According to r2SCAN+D3(BJ), IBr3 [P-1] (remark: doubtful) has a CBM effective mass of 0.40 m_0. At the GGA-PBEsol level, BeCd$_2$SSe$_2$ [Cm, No. 8] shows a CBM effective mass of 0.14 m_0. According to rev-vdW-DF2, PdAs$_2$F$_{12}$ [P$\bar{1}$, No. 2] (remark: doubtful) has a CBM effective mass of 3.80 m_0. According to r²SCAN, ramsdellite titanium dioxide has a CBM effective mass of 2.63 m_0. As measured, TiO2 (anatase, I41/amd) has an electron mass of 1 m_e (single crystal). According to r²SCAN, C$_8$H$_{32}$N$_4$O$_{16}$P$_4$ [I$\bar{4}$, No. 82] (pressurized to 4 GPa) has a CBM effective mass of 1.18 m_0. According to HISS, C$_8$H$_5$ClN$_4$ [P$\bar{1}$, No. 2] (pressurized to 1.5 GPa) (remark: doubtful) has a CBM effective mass of 1.41 m_0. At the GGA-PBEsol level, InGa$_3$Al$_3$P$_7$ [R3m, No. 160] shows a CBM effective mass of 0.38 m_0. At the GGA-PBEsol level, CdAl$_4$SbAs$_3$Se [Pm, No. 6] ((100) in-plane biaxial strain of +2.25%, no out-of-plane cell relaxation) shows a CBM effective mass of 0.08 m_0. According to HSE, B3 magnesium selenide (strained +1.12% in shear between [001] and [110]) has a CBM effective mass of 0.20 m_0. At the GGA-PBEsol level, Mg$_2$YSbO$_6$ [R3, No. 146] (strained +1.2% in shear between [0001] and [1$\bar{1}$00]) shows a CBM effective mass of 0.43 m_0. At the r²SCAN level, Ba2PbZr2O7 [I4/mmm] (at 10 GPa) shows a CBM effective mass of 0.56 m_0. At the r2SCAN+rVV10 level, C$_{10}$H$_4$O$_2$Se$_4$ [P$\bar{1}$, No. 2] shows a CBM effective mass of 2.44 m_0. At the r²SCAN level, GaAl$_4$P$_2$As$_3$ [R3m, No. 160] shows a CBM effective mass of 0.34 m_0. According to GGA-PBEsol, Mg$_3$TeSe$_2$ [Immm, No. 71] (remark: doubtful) has a CBM effective mass of 0.26 m_0. At the WC level, cubic perovskite barium metasilicate shows a CBM effective mass of 0.23 m_0. According to r²SCAN, In$_2$HfBr$_2$I$_4$ [C2/m, No. 12] ((100) in-plane biaxial strain of -3%) (remark: doubtful) has a CBM effective mass of 0.99 m_0. At the r2SCAN+D3(BJ) level, CB4Cl6O [R3m] (at 1.5 GPa) (remark: doubtful: two programs disagree under rVV10) shows a CBM effective mass of 1.83 m_0. At the rVV10 level, krypton [Im$\bar{3}$m, No. 229] shows a CBM effective mass of 0.43 m_0. Experiment gives Kr (solid, Fm-3m) an electron mass of 0.5 m_e (from Wannier series of methyl iodide impurity, impurity absorption spectra). According to HSE, LiAg$_2$TaSe$_4$ [P$\bar{4}$2m, No. 111] has a CBM effective mass of 1.07 m_0. According to r2SCAN+D3(BJ)-ATM, C7H5As [Pc] has a CBM effective mass of 2.06 m_0. At the r²SCAN level, Na$_5$PO$_4$Te [P4/nmm, No. 129] shows a CBM effective mass of 0.38 m_0. At the rev-vdW-DF2 level, Cd2SnZn2Te5 [Cm] (Cm order with 53% unlike pairs) shows a CBM effective mass of 0.53 m_0. At the vdW-DF-C09 level, Hf$_3$ZrO$_8$ [P$\bar{4}$m2, No. 115] ((001) in-plane biaxial strain of -3%, no out-of-plane cell relaxation) shows a CBM effective mass of 1.06 m_0. At the GGA-PBEsol level, Ga$_6$PAs$_5$ [C2, No. 5] (uniaxially strained by +2% along [100]) shows a CBM effective mass of 0.03 m_0.